Simulation summary

CoPtV₂Si₄ in Pm, #6; PBEsol; ⟨d_NN⟩ (V site, 10-fold coordination) 2.603 angstrom